Simulation summary

the yttrium gold germanide YAu₂Ge₂ (space group I4/mmm) was studied in DFT-r2SCAN, where its density of states within about 0.2 eV of the Fermi level equals 0.242 states/eV per atom.
the Sc-Nb-Cu compound ScNb₄Cu (space group P4/mmm) was studied in DFT-HSE06, where its density of states within about 0.2 eV of the Fermi level equals 0.808 states/eV per atom.
Hf₃BN₂ (space group Immm) (-2.25% biaxial strain in the (001) plane, other dimensions held) was studied in r²SCAN+rVV10, where its density of states within about 0.2 eV of the Fermi level equals 0.212 states/eV per atom, its energy relative to the unstrained cell equals 25.02 meV/atom and its mean in-plane stress, positive in tension equals -15.32 GPa.
the Fe-Co-Pd compound FeCo₃Pd₂ (space group P2/m) was studied in PBEsol+SOC, where its density of states within about 0.2 eV of the Fermi level equals 1.036 states/eV per atom, its largest spin moment on one atom equals 2.673 μB and its largest orbital moment on one atom, in size equals 0.085 μB.
Within DFT-r2SCAN, VSn (space group I4/mmm) is found to have a density of states within about 0.2 eV of the Fermi level of 0.726 states/eV per atom, a mean Fermi velocity of 3.158 10⁵ m/s, a Drude plasma energy (mean over directions) of 3.441 eV, a Drude plasma energy (in the basal plane) of 4.069 eV, a Drude plasma energy (along c) of 1.553 eV and a resistivity times mean free path, ρλ (mean over directions) of 15.07 10⁻¹⁶ Ω m².
Within DFT-r2SCAN, LaPdGa3 (space group I4mm) is found to have a density of states within about 0.2 eV of the Fermi level of 0.416 states/eV per atom.
the barium hafnium arsenide BaHfAs₂ (space group R3̄m) was studied in revTPSS, where its density of states within about 0.2 eV of the Fermi level equals 0.182 states/eV per atom and its mean Fermi velocity equals 5.786 10⁵ m/s.
Within DFT-PBEsol, the zirconium tungsten titanium silicide Zr₂WTiSi₄ (space group Pm) is found to have a density of states within about 0.2 eV of the Fermi level of 0.533 states/eV per atom, a shear modulus (Hill average) of 95.85 GPa, a Young's modulus (Hill average) of 242.2 GPa, a Poisson's ratio (Hill average) of 0.263, a longitudinal speed of sound in a polycrystal of 6.539 km/s and a transverse speed of sound in a polycrystal of 3.707 km/s.